Simulation summary

rev-vdW-DF2 run on atomic C on the Co/Si-terminated CoSi2(110) surface, 1.2 C atoms/nm², most stable site (remark: this method missed its lab check on pure metals) finished: C adatom binding energy (gas reference: CH4 − 2 H2, exothermic negative) = 2.37 eV
r²SCAN+rVV10//rev-vdW-DF2 run on Rh(CH2CHCH2)3(g) + 51/2 O3(g) → Rh(s) + 9 CO2(g) + 51/2 O2(g) + 15/2 H2O(g) (remark: this method missed its lab check, putting depositions too far uphill) finished: electronic energy change of the reaction, ΔE = -99.94 eV, Gibbs free energy change at 200 °C for gaseous reactants and products each at 1 bar = -110.12 eV, Gibbs free energy change at 300 °C for gaseous reactants and products each at 1 bar = -112.34 eV, Gibbs free energy change at 400 °C for gaseous reactants and products each at 1 bar = -114.51 eV
transition-state theory on ωB97M-V//r²SCAN+rVV10 run on amorphous HfO2 surface with an OH density of 6.7 nm⁻², reaction HfCp2Me2 → Hf(C5H5)2Me* + Me* (HfCp2Me2 = bis(cyclopentadienyl)dimethylhafnium), 1.19 nm² cell, gas at 10 Pa (remark: r2SCAN+rVV10 missed its lab check on sticking probabilities; a lower path may exist; one patch of a glass that a learned potential made; the product can fall back, so it assumes a further step that takes 1 s; with estimated vibrations) finished: base-10 logarithm of the per-site net rate in s⁻¹ at 150 °C, assuming no competing reactions = -4.3, base-10 logarithm of the per-site net rate in s⁻¹ at 250 °C, assuming no competing reactions = -4.9, base-10 logarithm of the per-site net rate in s⁻¹ at 350 °C, assuming no competing reactions = -6.6, base-10 logarithm of the per-site net rate in s⁻¹ at 450 °C, assuming no competing reactions = -7.9
scalar-relativistic Hartree-Fock run on pair of neutral Cl and Sb atoms in vacuum, lowest electronic state found, spin-unrestricted (remark: unlike r2SCAN's) finished: net unpaired electron count at an internuclear distance of 0.4 Å = 2, net unpaired electron count at an internuclear distance of 0.45 Å = 4
TASK on r²SCAN+rVV10 geometries run on tetragonal PbTiO3(001) film (space group P4mm) between two short-circuited RuO2-terminated SrRuO3(001) electrodes, 17 cation planes thick, ending in PbO, cubic perovskite SrRuO3 strained to fit the film, abrupt single-domain model (remark: the same calculation in r2SCAN+rVV10 missed its lab check; a band edge is near the Fermi level in r2SCAN+rVV10, so carriers may spill into the film; includes any change in the interface's bonding) finished: change in electron Schottky barrier height on polarization reversal (P away from minus toward the electrode) = 1.50 eV
ωB97M-V//ωB97X-D3(BJ) run on gas-phase dissociative electron attachment e⁻ + Sn(O)Me2 → SnMe2 + O⁻ (remark: not checked against measurements) finished: thermochemical threshold at 0 K = 2.08 eV
HISS run on a Si dangling bond (backed by two O and one Si) near the interface of SiO2 on Si(001) (model 2), 0.9 Å into the amorphous SiO2 from interface 1, total charge -1, reaction: Si-H → H in one of that atom's back bonds (remark: one path at one site in one model; the bonds that change differ from those named; the same calculation in HSE06 missed its lab check) finished: energy of the transition state relative to the neutral passivated site alone and an electron at the conduction edge of Si = 2.78 eV
PBEsol on HSE06 geometries run on HfSiO4 (space group I41/amd), vacancy of Si, charge +1, spin 3/2, about Cs symmetry (remark: this charge is never the stable one; a lower, rearranged state exists; the state is in doubt; the ground state is unsure) finished: integrated spin density summed over all Hf sites = -0.02 electrons, integrated spin density summed over all O sites = 3.02 electrons, integrated spin density summed over all Si sites = 0.00 electrons
rev-vdW-DF2//r²SCAN+rVV10 run on clean TiN(100), tricarbonyl(trimethylenemethane)ruthenium adsorbed on a full inhibitor layer of bis(dimethylamino)dimethylsilane (bound by SiMe2(NMe2)2 → SiC4H12N* + C2H6N*; 1.1 per nm²), less one molecule per cell,, 1.78 nm² cell (remark: not checked against measurements; its electronic state is in doubt; the adsorbed precursor has a lower state, perhaps behind a barrier) finished: E_ads of the molecule (negative = bound) = -0.72 eV
r²SCAN run on non-crystalline In-Ga oxide of metal composition In:Ga = 1:2, Ga atom (bonded to 5 O; to 4 O without the defect; 2.64 Å from the defect) at interstitial H (charge -1; as a hydroxyl; nearest metals Ga at 2.5 Å, In at 2.6 Å, Ga at 2.6 Å, In at 2.8 Å and Ga at 2.9 Å) (remark: such values missed their lab check; a learned potential made the glass; metals trap two of the electrons, and in HSE06 such forms are almost never as stable as charge +1; includes a lasting rearrangement of the glass; the sign means little, as η is near 1) finished: ⁷¹Ga quadrupole coupling C_Q (eQV_zz/h) = -25.6 MHz, quadrupolar asymmetry parameter η_Q = 0.91
r²SCAN+rVV10 run on OH-terminated amorphous SiO2 (4.1 OH nm⁻²), surface O atom (bonded to Si; accepting an H bond from N, accepting an H bond from O; 0.4 Å below the adsorbate-free surface's top heavy atom) beside reacted Zr(NEtMe)4 (turned into C12H34N4Zr (with H2 from the slab, on O)), coverage 0.69 per nm² (remark: one small patch, and a learned potential made the glass; the surface is metastable, as it has a lower form; other products may be lower) finished: bonded O–Si distance = 1.57 Å, H-to-acceptor distance in the hydrogen bond received from oxygen = 1.55 Å, H-to-acceptor distance in the hydrogen bond received from nitrogen = 1.70 Å
r²SCAN+rVV10//rev-vdW-DF2 run on the reaction SiF(CH3)2* → SiFCH3* + CH3* on Ru(0001) (remark: not checked against measurements) finished: energy of reaction with all species adsorbed separately = -0.46 eV
HSE06 run on Gd/Nb co-substituted Pca2₁ HfO2 (Gd on 12.5% of cation sites, Nb on 12.5% of cation sites), stress-free, one quasi-random Hf24Gd4Nb4O64 cell, single domain, axis 1 the long one and 3 along the polarization as counted from fluorite (remark: not checked against measurements) finished: C11 = 255 GPa, C22 = 372 GPa, C33 = 364 GPa, C23 = 113 GPa, C13 = 63 GPa, C12 = 92 GPa
r²SCAN run on non-crystalline In-Zn oxide of metal composition In:Zn = 1:1, O atom (bonded to 2 In and 2 Zn; 3.08 Å from the defect) at an O vacancy holding two H (charge +2; as one H on metal and a hydroxyl; the missing O was bonded to 2 In and 1 Zn; nearest metals Zn at 1.9 Å, In at 2.0 Å, In at 2.3 Å, In at 3.2 Å and In at 3.4 Å) (remark: such values missed their lab check; a learned potential made the glass) finished: NQCC C_Q for ¹⁷O = -3.02 MHz, quadrupolar asymmetry parameter η_Q = 0.28
ωB97M-V//ωB97X-D3(BJ) run on gas-phase dissociative electron attachment e⁻ + Ta(vinyl)Cl4 → TaCl4⁻ + C2H3 (remark: not checked against measurements; a ground state's spin is unsure) finished: thermochemical threshold at 0 K = 0.72 eV
r²SCAN+rVV10 run on monolayer In2Se3 with the α-In2Se3-type structure, at +1% biaxial strain, relaxed from a polar start, fourfold metal below and sixfold above (remark: not checked against measurements) finished: min. In-Se bond length (In CN 4) = 2.51 Å, max d(In-Se) for CN(In) = 4 = 2.65 Å, min. In-Se bond length (In CN 6) = 2.68 Å, max d(In-Se) for CN(In) = 6 = 2.89 Å
r²SCAN+rVV10//rev-vdW-DF2 run on deposition reaction Mo(C6H6)2 + 2 SiCl4 + 4 H2 → MoSi2 + 2 C6H6 + 8 HCl (solid MoSi2, all other species gaseous) (remark: this method missed its lab check, putting depositions too far uphill) finished: electronic energy change of the reaction, ΔE = 3.32 eV, Gibbs free energy change at 200 °C for gaseous reactants and products each at 1 bar = 1.02 eV, Gibbs free energy change at 300 °C for gaseous reactants and products each at 1 bar = 0.53 eV, Gibbs free energy change at 400 °C for gaseous reactants and products each at 1 bar = 0.05 eV
RPBE run on W adatom on Mo(100) (remark: the same calculation in r2SCAN+rVV10 missed its lab check on metal adatoms) finished: adsorption energy relative to the free atom (negative = bound) = -7.008 eV
ωB97M-V//ωB97X-D3(BJ) run on gaseous HfCp2F, name: bis(cyclopentadienyl)fluorohafnium finished: energy change of the cation on relaxation from the neutral geometry = -0.07 eV
r²SCAN run on hydrogen interstitial (H_i) in a-In-Ga-Zn-O with In:Ga:Zn = 5:1:3, charge +1, as a hydroxyl whose O is bonded to Zn at 2.10 Å, In at 2.16 Å, In at 2.23 Å, with the next O 2.06 Å from H (remark: a learned potential made the glass; this method's wavenumbers just missed their lab check) finished: O-H stretching frequency in the harmonic approximation = 3510 cm-1, d(O–H) = 0.977 Å, Bader atomic charge of H = 0.59 e
GGA-PBEsol run on Ge (space group Fd-3m, no. 227), in shear on (001) along [110], other stresses relaxed finished: true shear stress at a shear strain of 21% = 8.89 GPa, true shear stress at a shear strain of 24.5% = 9.13 GPa, true shear stress at a shear strain of 26.2% = 9.01 GPa, true shear stress at a shear strain of 28% = 8.49 GPa
r²SCAN + Boltzmann transport with a constant mean free path run on TaNiB (space group Cmcm, no. 63), r2SCAN structure, axes c < a < b (remark: this method missed its lab check; a component's sign depends on the scattering that is assumed; the bands' parts of the mean Hall coefficient nearly cancel, so unequal scattering could change even its sign; so anisotropic that a polycrystal's value can lie far from the mean) finished: normal Hall coefficient at 295 K (low field along a, negative for n-type conduction) = 1.72 ×10⁻¹⁰ m³/C, normal Hall coefficient at 295 K (low field along b, negative for n-type conduction) = 3.80 ×10⁻¹⁰ m³/C, low-field ordinary Hall coefficient R_H at 295 K for B ∥ c = -1.60 ×10⁻¹⁰ m³/C, direction-averaged ordinary low-field Hall coefficient R_H at 295 K (negative for electrons) = 1.30 ×10⁻¹⁰ m³/C
HSE06 + Boltzmann transport with a constant mean free path run on ScAu (space group Pm-3m, no. 221), r2SCAN structure (remark: the same calculation in r2SCAN missed its lab check; the lattice has imaginary phonons at 295 K in one or more functionals) finished: ordinary low-field Hall coefficient R_H at 295 K (negative for electrons) = 0.567 ×10⁻¹⁰ m³/C
r²SCAN + SOC + Boltzmann transport with a constant mean free path run on Li2BaMg2Ge2 (space group R-3m, no. 166), r2SCAN structure (remark: not checked against measurements; its Fermi surface is small, so slight doping could change this greatly) finished: orbital magnetoresistance with the field perpendicular to the current (three-axis average, field × mean free path = 100 T nm) = 3.8 %, orbital magnetoresistance with the field perpendicular to the current (three-axis average, field × mean free path = 1000 T nm) = 200 %, longitudinal orbital MR (three-axis average, field × mean free path = 100 T nm) = 1.2 %, longitudinal orbital MR (three-axis average, field × mean free path = 1000 T nm) = 24 %
ωB97M-V//ωB97X-D3(BJ) run on the gas-phase dissociative ionization e⁻ + BBr3(thf) → BBr2(thf) + Br⁺ + 2 e⁻, thf: tetrahydrofuran (remark: not checked against measurements) finished: thermochemical threshold at 0 K = 15.91 eV
B3LYP-D4/C-PCM run on first intermediate in the aqueous cleavage of the Ti-O bond of TiF3-OTi(OH)3 (a cluster model of TiO2) by F⁻, 3 further explicit waters, etchant at 1 mol/L, a path on which the metal first binds the new group; at this point: with the bond whole and a new group other than water on the metal finished: Ti-O bond distance (bond to the leaving group) = 1.883 Å
r²SCAN run on Ir (space group Fm-3m, no. 225), isolated 0.68 nm thick (110) slab, 5 atomic layers, with 9.5 Cl atoms/nm² adsorbed in an ordered layer on the top face, 300 K, current along [1-10] (remark: not checked against measurements; magnetic here, unlike the bulk, perhaps spuriously; functionals differ widely on its moments; the adsorbed atoms are so close that they probably repel and overlap) finished: ballistic conductance per width G/W at -0.2 eV relative to the Fermi level = 13.3 G₀/nm, ballistic conductance per width G/W at -0.1 eV relative to the Fermi level = 12.4 G₀/nm, ballistic conductance per width G/W at +0.1 eV relative to the Fermi level = 13.3 G₀/nm, ballistic conductance per width G/W at +0.2 eV relative to the Fermi level = 15.0 G₀/nm
binary-encounter-Bethe (BEB) theory on Hartree-Fock orbitals with an ωB97M-V threshold run on gaseous Y(EtCp)3, name: tris(ethylcyclopentadienyl)yttrium (remark: not checked against measurements; Hartree-Fock's electronic state may differ from DFT's) finished: σ_ion (total, electron impact, 8 eV) = 0.285 Å², σ_ion (total, electron impact, 10 eV) = 2.23 Å², σ_ion (total, electron impact, 12 eV) = 4.71 Å², σ_ion (total, electron impact, 15 eV) = 9.21 Å², σ_ion (total, electron impact, 20 eV) = 19.8 Å², σ_ion (total, electron impact, 30 eV) = 35.7 Å²
transition-state theory on rev-vdW-DF2//r²SCAN+rVV10 run on bare (111) face of copper, tetrakis(dimethylamido)hafnium adsorbed on a full inhibitor layer of diethyl sulfide (bound by Et2S → C4H9S* + ½ H2; 2.7 per nm²), less one molecule per cell,, 1.48 nm² cell (remark: not checked against measurements; with estimated vibrations) finished: activation energy of non-dissociative desorption at 250 °C (Arrhenius) = 0.74 eV, decadic logarithm of the molecular desorption rate constant in s⁻¹ at 150 °C = 10.3, decadic logarithm of the molecular desorption rate constant in s⁻¹ at 250 °C = 12.0
transition-state theory on optB88-vdW//r²SCAN+rVV10 run on bare Si0.5Ge0.5(100), with buckled dimers (p(2×2)), GeCl4 adsorbed, 1.22 nm² cell (remark: not checked against measurements; one random arrangement of the alloy) finished: activation energy of non-dissociative desorption at 250 °C (Arrhenius) = 0.48 eV, decadic logarithm of the molecular desorption rate constant in s⁻¹ at 150 °C = 10.0, decadic logarithm of the molecular desorption rate constant in s⁻¹ at 250 °C = 11.1, decadic logarithm of the molecular desorption rate constant in s⁻¹ at 350 °C = 11.9, decadic logarithm of the molecular desorption rate constant in s⁻¹ at 450 °C = 12.4
HSE06 ΔSCF on r²SCAN+rVV10 geometries run on gaseous bis(benzene)molybdenum (Mo(C6H6)2), C atom (bonded to H, 2 C and Mo; one of 12 alike), isolated molecule (remark: its lab check passed, but lacked some of these elements) finished: C 1s BE (vs. E_vac, one-point calibration to experiment) = 290.00 eV, XPS chemical shift of C 1s vs. C bonded to 4 H in CH4(g) = -0.84 eV
DD-r²SCAN run on diamond cubic Si (space group Fd-3m), interstitial Ta, in its lowest form at each charge (remark: the spin is unsure) finished: E(1+/0) - E_VBM = 0.57 eV, pressure coefficient of the (+1/0) transition level relative to the valence band maximum = -15 meV/GPa, rate of change with pressure of E_C − E_T for the (+1/0) level = -2 meV/GPa; vs experiment: Si (Fd-3m): defect level below the conduction band 0.58 eV (for Ta, donor, interstitial)